Computed values

Li on Ga's site next to Mn on Ga's site in wurtzite GaN (P63mc) (charge 0, spin 1, about Cs symmetry, nucleus: Mn with 4 N at 1.71 to 1.84 Å, part of the defect and with the most spin) was studied in HSE06 hybrid DFT (remark: transition-metal guests' couplings missed their lab check; the orbital term is left out, and may be large), where its ⁵⁵Mn Fermi contact parameter equals -77.2 MHz and its ⁵⁵Mn anisotropic hyperfine coupling b (A∥ = a + 2b) equals -25.7 MHz.